DFT results

Q: What does GGA-PBEsol give for SiS2 (Pna21, No. 33) (biaxially strained by +0.75% in the (001) plane)?
A: The lowest optical phonon at the zone centre (negative if imaginary) is 86.50 cm⁻¹.

Task: estimate the GGA-PBEsol result for Hf2Nb2Cu (I4/mmm, No. 139).
Answer: density of states within about 0.2 eV of the Fermi level 0.981 states/eV per atom, shear modulus (Hill average) 52.64 GPa, Young's modulus (Hill average) 140.8 GPa, elastic constant C11 223.8 GPa, elastic constant C12 113.2 GPa and elastic constant C13 114.2 GPa

Q: What does GGA-PBEsol give for Li2CdSnS4 (I-42m, No. 121) (biaxially strained by +3% in the (001) plane)?
A: The static dielectric constant is 8.7.

Q: What does r²SCAN give for Y3AsTe2 (P-3m1, No. 164) (biaxially strained by -0.75% in the (0001) plane)?
A: The lowest optical phonon at the zone centre (negative if imaginary) is 81.95 cm⁻¹.

Task: estimate the DD-r²SCANH result for InAlN2 (Pmn21, No. 31) ([010] axis strained uniaxially by +0.8%).
Answer: calculated band gap 2.48 eV
In the lab, Al0.5In0.5N (alloy, wurtzite, P63mc) shows an optical gap of 2.56 eV (film, sputtered on sapphire, degenerate n-type 10^20-10^21 cm-3, Burstein-Moss shifted).

Task: estimate the rigid-ion Morse (force field) result for Zr3TiO8 (P-43m) (remark: without LO-TO splitting).
Answer: highest zone-center phonon frequency 879 cm-1

Task: estimate the HSE result for YSc2Al2N5 (I4/mmm, No. 139).
Answer: formation energy -1.46 eV/atom

Q: What does rev-vdW-DF2 give for Ga3BP3Bi (Amm2, No. 38) (remark: doubtful)?
A: The mean electron effective mass is 0.19 m_e.